According to ωB97M-V/SMD//B3LYP-D4, the second transition state in the aqueous oxidation of the Si-Si bond of Si(SiH3)F2-SiH3 (a cluster model of silicon) by peracetic acid (3 further explicit waters, etchant at 1 mol/L, multistep oxidation; at this point: Si-O forms, Si-Si breaks and O-O breaks) has a Si-Si Wiberg bond order (bond to the leaving group) of 0.71, an intrinsic atomic orbital charge on the central Si of 1.27 e and an intrinsic atomic orbital charge on the leaving Si of 0.34 e.

According to r2SCAN+rVV10//rev-vdW-DF2, the bond-breaking step that turns adsorbed Ir(C$_{2}$H$_{5}$)(CO)$_{3}$ into adsorbed Ir(C$_{2}$H$_{4}$)(CO)$_{3}$ plus hydrogen adatom on Al/Ir-terminated IrAl(110) (remark: the same calculation in rev-vdW-DF2 missed its lab check) has an activation barrier from the adsorbed reactant of 0.75 eV.

At the ωB97X-D3(BJ) level, the activated complex through which Zn(CH$_{3}$)$_{2}$ and SiH$_{2}$Cl$_{2}$ exchange ligands in the gas phase to form Zn(CH$_{3}$)Cl and SiH$_{2}$ClCH$_{3}$ (on the S = 0 spin surface) shows a Zn-C distance (breaking bond) of 2.13 Å, a Zn-C Mayer bond order (breaking bond) of 0.52, a Si-Cl distance (breaking bond) of 2.15 Å, a Si-Cl Mayer bond order (breaking bond) of 0.91, a Zn-Cl distance (forming bond) of 2.58 Å and a Zn-Cl Mayer bond order (forming bond) of 0.28.

According to HSE06 (partly with r2SCAN force constants) + T-matrix and Boltzmann transport, aluminum-site tantalum (TaAl) in zinc-blende aluminum arsenide (neutral defect with 2 unpaired electrons, concentration 1 × 10²⁰ cm⁻³) (remark: the same calculation in r2SCAN missed its lab check; leaves out scattering by the defect's spin or reorientation) has a mean phonon-defect scattering rate from the mass change alone (0.5 THz) of 0.074 ns⁻¹, a mean phonon-defect scattering rate from the mass change alone (1 THz) of 1.9 ns⁻¹, a mean phonon-defect scattering rate from the mass change alone (1.5 THz) of 28 ns⁻¹, a mean phonon-defect scattering rate from the mass change alone (2 THz) of 200 ns⁻¹, a mean phonon-defect scattering rate from the mass change alone (3 THz) of 45 ns⁻¹ and a mean phonon-defect scattering rate from the mass change alone (4 THz) of 41 ns⁻¹.